{"compound": "Ga4Al2P3As3", "space_group": "Pm", "system": "neutral P-on-As antisite (site 2 of 3), 24-atom cell, from the pure elements", "method": "DFT (r2SCAN)", "formation energy [eV]": -0.16}
{"compound": "stannite Cu₂Se₄SnZn", "method": "HSE12", "theoretical energy gap between occupied and unoccupied states [eV]": 0.962}
{"compound": "NiYZn₃", "space_group": "No. 11", "method": "DFT (PBEsol)", "bulk modulus B_0 [GPa]": 91}
{"compound": "GaS", "space_group": "No. 166", "system": "point defect Hf_Ga, 1 out of 14", "method": "DFT-LDA", "remark": "doubtful: it includes the strain energy of another functional's geometry", "ΔE_sub [eV]": 0.53}
{"compound": "AuCuS₃Se(001) surface", "space_group": "No. 11", "system": "15.3 Å thin film", "method": "HSE03+SOC", "theoretical minimum vertical band gap [eV]": 1.607}
{"compound": "filled skutterudite As₁₂LaRu₄", "space_group": "No. 204", "system": "point defect Pt_Ru, 1 out of 8", "method": "DFT (r2SCAN)", "cell parameter a [Å]": 8.560, "doped-site bond distance d_avg, averaged over the 6 nearest neighbours [Å]": 2.511, "lattice volume change on a per-atom basis [%]": 0.539}
{"compound": "Co₇Fe₅Pt₂", "space_group": "No. 12", "system": "neutral point defect V_Pt, 28 atoms per supercell", "method": "DFT (r2SCAN)", "remark": "doubtful: the result may have an error that comes from the set-up or the analysis", "average displacement of first-nearest-neighbor atoms away from the defect site [Å]": -0.056}
{"compound": "Se₂V", "space_group": "No. 194", "method": "DFT-LDA", "electronic density of states near the Fermi level (within about 0.4 eV) [states/eV per atom]": 0.647, "spin polarization P close to the Fermi level [%]": -4.41, "max. atomic spin moment m_s [Bohr magnetons]": 0.703}